Q: What does HISS give for a N substitutional on O (N_O) in hexagonal lanthanum oxide (μ_tot(q = +5) = 0 μB, μ_tot(q = +4) = 1 μB) (remark: an unsure charge correction)?
A: The mass-weighted displacement ΔQ between the charge states (+5/+4) is 3.69 amu^½ Å and the largest displacement of an atom between the charge states (+5/+4) is 0.18 Å.

Q: What does DFT-r2SCAN give for an In atom (bonded to 5 O; 3.20 Å from the defect) at an O vacancy holding two H (charge 0; as two H on metals; the missing O was bonded to 3 Ga; nearest metals Ga at 1.6 Å, Ga at 2.1 Å, Ga at 2.4 Å, In at 3.3 Å and Ga at 3.4 Å) in amorphous In-Ga oxide (In:Ga = 1:1) (remark: not checked against measurements; a learned potential made the glass; includes a lasting rearrangement of the glass; with the core hole its sign may differ)?
A: The initial-state In 1s binding-energy shift (relative to its element's mean in the defect-free film) is 0.07 eV and the initial-state In 1s binding-energy shift (relative to the same atom without the defect) is 0.02 eV.

Q: What does RPBE//r2SCAN+rVV10 give for the reaction GeH3Cl(g) → GeH3* + Cl* (dissociative adsorption) at two neighbouring rebonded atoms at a step's foot (bare Si and bare Si) on otherwise H-covered Si(001)-2×1 with rebonded SB steps (4.73 nm² cell) (remark: not checked against measurements)?
A: The adsorption energy before reaction (negative if bound) is 0.04 eV and the reaction energy (from the separated reactants to the product) is -2.38 eV.

Task: estimate the optB86b-vdW on r2SCAN geometries result for solute Re atoms in trimolybdenum silicide (space group Pm-3n) (Δμi ≤ 0 and vacancy E_f ≥ 0 as the only bounds on the rich limits, no limits from other compounds) (remark: not checked against measurements).
Answer: equilibrium activation energy of diffusion as an interstitial, from its most stable site (Mo-rich) 8.03 eV and equilibrium activation energy of diffusion as an interstitial, from its most stable site (Si-rich) 8.44 eV

Q: What does PBEsol on r2SCAN+rVV10 geometries give for NaTaO3 (perovskite) ((110) film at +2% biaxial strain, space group Pna21, pseudocubic axes a ≤ b) (remark: this method missed its lab check)?
A: The optical permittivity along a is 5.28, the optical permittivity along b is 5.28 and the optical permittivity along c is 5.23.

Q: What does HISS give for H-decorated Pt_Si near the (001) Si–SiO2 interface (located in Si, interface 1 at a distance of 3.6 Å) (remark: one site in one model; not checked against measurements)?
A: The passivation reaction energy (negative if exothermic) exchanging atoms with H2 molecules (Fermi level at mid-gap of Si) is -0.05 eV.

Q: What does r2SCAN+rVV10//rev-vdW-DF2 give for SiHI2 adsorbed on Si-terminated PtSi(011) (b < a < c) precovered with 5.1 F nm⁻² (1.58 nm² of surface per periodic cell) (remark: the same calculation in rev-vdW-DF2 missed its lab check on clean surfaces)?
A: The formation energy (against HI(g), SiH4(g) and H2(g)) is -2.09 eV and the change in adsorption energy from the clean surface (positive if weaker) is 0.77 eV.

Q: What does r2SCAN ΔSCF on r2SCAN+rVV10 geometries give for an O atom (bonded to H and O, and to Hf of the surface) of intact adsorbed H2O2 on clean m-HfO2(001) (coverage 0.95 × 10¹⁴ cm⁻²) (remark: not checked against measurements; the surface is metastable, as it has a lower form; at best metastable, as a reacted form is lower; a bond of the surface opens; less sure, as electrons probably drifted into a level that the hole pulls down)?
A: The core-level O 1s binding-energy shift (relative to O bonded to H and O in gaseous H2O2) is 0.27 eV and the final-state (screening) part of the O 1s shift (relative to O bonded to H and O in gaseous H2O2) is -2.28 eV.

Q: What does DFT-r2SCAN give for an O atom (bonded to 1 Ga and 2 Zn; 3.03 Å from the defect) at interstitial H (charge +1; as a hydroxyl; nearest metals Zn at 2.4 Å, Zn at 2.4 Å, Zn at 2.6 Å, Ga at 2.7 Å and Zn at 2.7 Å) in amorphous gallium zinc oxide with an atomic Ga:Zn ratio of 1:1 (remark: not checked against measurements; a learned potential made the glass; includes a lasting rearrangement of the glass; without the cell's charged background, about 0.2 eV higher per unit of positive charge; with the core hole its sign may differ)?
A: The initial-state O 1s binding-energy shift (relative to its element's mean in the defect-free film) is -0.33 eV and the initial-state O 1s binding-energy shift (relative to the same atom without the defect) is -0.02 eV.

Q: What does r2SCAN+rVV10//rev-vdW-DF2 give for AlH(CH3) on the Al-terminated RuAl(100) surface with a precoverage of 3.1 Cp per nm² (1.61 nm² of surface per periodic cell) (remark: the same calculation in rev-vdW-DF2 missed its lab check on clean surfaces)?
A: The formation energy (against Al(s) and CH4(g)) is 0.09 eV.

Q: What does PW6B95-D3(BJ)//ωB97X-D3(BJ) give for the metathesis reaction SiH2Br2 + BH3 → SiH3Br + BH2Br in the gas phase (remark: not checked against measurements)?
A: The reaction enthalpy at 298 K is -3.8 kJ/mol.

Task: estimate the TASK result for interstitial H near the interface of pseudomorphic Ge on Si(001) (7.3 Å into the Ge from interface 1, bonded to 2 Ge at charge +1, bonded to 1 Ge at charge -1) (remark: one site in one model; shallow levels aren't counted).
Answer: stable charge across the gap of Ge -1 e

Q: What does LC-ωPBE-D3(BJ)/SMD//B3LYP-D4 give for B–O bond cleavage in BF2-OSi(OH)3 (a borosilicate glass cluster model) by H2F3⁻ in aqueous solution (with 3 extra explicit water molecules and 1 M etchant, via an associative route) (remark: this method missed its lab check; in ωB97M-V/SMD it lies below a neighboring minimum, so is no barrier from that side)?
A: The Gibbs energy of the second transition state relative to the separated reactants (H transfer, 25 °C) is -20.5 kJ/mol.

Q: What does PBEsol on r2SCAN+rVV10 geometries give for a wurtzite Al0.67Sc0.33N(0001) capacitor with short-circuited Pt(111) electrodes (8 cation planes thick, ordered alloy with zigzag chains of the rarer cation, fcc Pt strained to fit the film, abrupt single-domain model, with Hf in place of all the outermost cations at its top interface) (remark: not checked against measurements; such voltages were far off in lab checks, mostly with the wrong sign)?
A: The built-in voltage (top electron barrier minus bottom, at zero displacement field) is -0.01 V.

Q: What does HSE06 on r2SCAN geometries give for a Ga atom (bonded to 5 O; 3.51 Å from the defect) at an O vacancy holding one H (charge +1; as H on metal; the missing O was bonded to 3 Ga; nearest metals Ga at 1.9 Å, Ga at 2.0 Å, Ga at 2.3 Å, Ga at 3.4 Å and Ga at 3.4 Å) in amorphous Ga-Zn oxide (Ga:Zn = 5:1) (remark: such values missed their lab check; a learned potential made the glass)?
A: The quadrupole coupling C_Q of ⁷¹Ga is 19.1 MHz.

Task: estimate the DD-RSH-CAM result for H in an interstitial position (H_i) in ferroelectric lithium niobate (remark: a lower state may be missing; not checked against measurements).
Answer: transition level below conduction band (+1/0) 1.05 eV

Task: estimate the HSE06 on r2SCAN geometries result for an O atom (bonded to 3 Ga; 3.64 Å from the defect) at interstitial H (charge -1; as a hydroxyl; nearest metals Zn at 2.4 Å, Zn at 2.5 Å, Ga at 2.6 Å, Zn at 2.7 Å and Ga at 3.2 Å) in amorphous gallium zinc oxide with an atomic Ga:Zn ratio of 1:2 (remark: such values missed their lab check; a learned potential made the glass; the structure isn't a minimum in HSE06; metals trap two of the electrons, and in HSE06 such forms are almost never as stable as charge +1; includes a lasting rearrangement of the glass).
Answer: quadrupole coupling C_Q of ¹⁷O 5.82 MHz

Q: What does ωB97M-V//r2SCAN+rVV10 give for the etch reaction CdF2(s) + HI(g) → CdFI(g) + HF(g) of CdF2 (bulk) (space group Fm-3m) (remark: only r2SCAN+rVV10 has a lab check's verdict)?
A: The overall reaction energy per atom removed is 1.89 eV.

Task: estimate the DD-r2SCAN result for a S substitutional on O (S_O) in hexagonal germanium dioxide (N↑ − N↓ equivalent to 0 μB at q = +2 and 1 μB at q = +1, higher-lying local minimum at q = +1) (remark: it has rearranged away from the named sites; the same atoms are lower as another defect).
Answer: mass-weighted displacement ΔQ between the charge states (+2/+1) 8.46 amu^½ Å and largest displacement of an atom between the charge states (+2/+1) 0.48 Å

Task: estimate the ωB97M-V/C-PCM//B3LYP-D4 result for the breaking of the Si-O bond in a cluster model of SiO2, SiF3-OSiH3, on reaction with F⁻ in the aqueous phase (with 6 extra explicit water molecules and 1 M etchant, via an associative route) (remark: this method missed its lab check; in ωB97M-V/SMD it lies below a neighboring minimum, so is no barrier from that side).
Answer: Gibbs energy of the third transition state relative to the separated reactants (H transfer, 25 °C) -16.2 kJ/mol and Gibbs energy of the fourth transition state relative to the separated reactants (H transfer, 25 °C) -16.9 kJ/mol

Q: What does DFT-r2SCAN give for a Zn atom (bonded to 4 O; 3.45 Å from the defect) at an O vacancy (charge 0; the missing O was bonded to 1 In, 1 Ga and 1 Zn; nearest metals In at 2.3 Å, Zn at 2.3 Å, Ga at 2.6 Å, Ga at 2.6 Å and Zn at 3.2 Å) in amorphous oxide with a metal composition of In:Ga:Zn = 1:4:1 (remark: not checked against measurements; a learned potential made the glass; it may ionize in a larger cell; includes a lasting rearrangement of the glass; with the core hole its sign may differ)?
A: The initial-state Zn 1s binding-energy shift (relative to its element's mean in the defect-free film) is -0.15 eV and the initial-state Zn 1s binding-energy shift (relative to the same atom without the defect) is -0.17 eV.

Task: estimate the r2SCAN+rVV10 result for Pca2₁ HfO2 with 6.25% Gd on cation sites, compensated by vacancies on 1.56% of O sites ((111) film, +1% biaxial strain, Hf30Gd2O63 SQS cell, homogeneous polarization switching with polar and spacer layers interchanged) (remark: another path to the same state is lower; 4f levels left out).
Answer: volume per cation site (at the transition state) 35.11 Å³ and theoretical band gap (at the transition state) 4.00 eV

Task: estimate the r2SCAN+rVV10//rev-vdW-DF2 result for the reaction N2H4* → 2 NH2* on Rh(211) precovered with 1.7 (MeCp) per nm² (1.78 nm² of surface per periodic cell) (remark: the same calculation in rev-vdW-DF2 missed its lab check on clean surfaces' barriers; the layer has a lower arrangement that the search missed; the slab's lower magnetic state isn't used).
Answer: activation barrier from the adsorbed reactant 0.48 eV and reverse activation barrier from the separately adsorbed products 2.87 eV

Q: What does DFT-r2SCAN give for Si dangling bond with two Si and one O back bonds near the Si(001)/HfO2 interface (0.4 Å into the Si from interface 1, the upper (001) face of Si against HfO2, total charge 0, reaction: Si-H + H′2 → Si-H′ + HH′) (remark: one path at one site in one model; the products have a lower arrangement; only H's modes are counted; the same calculation in HSE06 missed its lab check)?
A: The zero-point correction to the forward barrier (with hydrogen) is -0.035 eV, the zero-point correction to the forward barrier (with deuterium) is -0.025 eV, the zero-point correction to the reverse barrier (with hydrogen) is -0.035 eV, the zero-point correction to the reverse barrier (with deuterium) is -0.025 eV, the zero-point correction to the reaction energy (with hydrogen) is 0.000 eV and the zero-point correction to the reaction energy (with deuterium) is 0.000 eV.

Q: What does r2SCAN+rVV10 give for polar orthorhombic (Pca21) HfO2 with La on 6.25% of the cation sites and P on 6.25% of the cation sites (cell and ions relaxed to zero stress, single Hf28La2P2O64 SQS cell) (remark: the polar phase is strongly distorted)?
A: The density is 9.622 g/cm³ and the effective polar phonon frequency is 246 cm-1.

Task: estimate the r2SCAN+rVV10 result for an α-In2Se3-type In2SeTe2 monolayer ordered Se-In-Te-In-Te upward (whole-cell coherent switching with frozen lattice, polar form: 4-fold metal down) (remark: not checked against measurements; rough, as the gap is nearly or fully closed).
Answer: switching barrier (from the polar form) 40.44 meV per 5-atom cell and switching barrier (back from the reversed form) 27.17 meV per 5-atom cell

Task: estimate the LAK + Landauer transport result for S at the Σ7 (0001) twist grain boundary in hcp Ru (substituting for Ru, 2.26 solute atoms per nm²) (remark: the same calculation in r2SCAN missed its lab check on pure metals' clean boundaries; the solute changed the boundary's structure; may not be converged).
Answer: specific resistance added to the clean boundary's 0.027 fΩ m², specific resistance 0.660 fΩ m², mean electron reflection probability 52.8 % and Landauer conductance per area 0.7999 ×10¹⁵ S/m²

Q: What does B2GP-PLYP-D3(BJ)//ωB97X-D3(BJ) give for the gas-phase dissociative ionization e⁻ + Ge(NH2)(dmamp) → Ge(dmamp)⁺ + NH2 + 2 e⁻ (dmamp: 1-dimethylamino-2-methyl-2-propoxo) (remark: not checked against measurements)?
A: The thermochemical threshold energy at 0 K is 8.56 eV.

Task: estimate the rev-vdW-DF2 result for SiHCl2 adsorbed on Si-terminated IrSi(011) (b < a < c) precovered with 5.1 F nm⁻² (1.57 nm² of surface per periodic cell).
Answer: shortest bond from adsorbate Cl to surface Ir 2.80 Å, shortest bond from adsorbate Si to surface Ir 2.33 Å, longest Cl-Si bond length within the adsorbate 2.14 Å and Si-H bond length within the adsorbate 1.48 Å

Task: estimate the DFT-r2SCAN result for an O atom (neighbours In at 2.04 Å (which has 5 O), In at 2.12 Å (5 O), In at 2.27 Å (6 O), Zn at 2.35 Å (5 O); 2.58 Å from the defect) at an O vacancy (charge +2; the missing O was bonded to 3 In and 1 Zn; nearest metals Zn at 2.1 Å, In at 2.4 Å, In at 2.5 Å, In at 2.6 Å and In at 3.1 Å) in amorphous In-Zn oxide (In:Zn = 5:1) (remark: not checked against measurements; a learned potential made the glass; without the cell's charged background, about 0.2 eV higher per unit of positive charge; with the core hole its sign may differ).
Answer: initial-state O 1s binding-energy shift (relative to its element's mean in the defect-free film) 0.18 eV and initial-state O 1s binding-energy shift (relative to the same atom without the defect) 0.59 eV

Task: estimate the r2SCAN with HSE06 band edges result for a La substitutional on In (La_In) in Al3 In1 P4 (space group P-43m) (atomically ordered alloy, growth limit most favourable to defect formation, lanthanum and indium chemical potentials of -2.87 and 0 eV, respectively, measured from the elements) (remark: not checked against measurements).
Answer: formation energy with Fermi level at valence band top (charge +1) 2.44 eV, formation energy with Fermi level at valence band top (charge 0) 2.64 eV and formation energy with Fermi level in mid gap 2.64 eV

Q: What does DFT-HSE06 give for a Zr substitutional on Al paired with H in an interstitial position (Zr_Al–H_i) in corundum (alumina) (charge +1, spin 1/2, about C1 symmetry, nucleus: H with 1 O at 1.59 Å and 1 Zr at 1.93 Å, part of the defect and with the most spin) (remark: this charge is never the stable one)?
A: The principal ¹H hyperfine value (smallest in size) is 1024 MHz, the principal ¹H hyperfine value (middle in size) is 1029 MHz and the principal ¹H hyperfine value (largest in size) is 1064 MHz.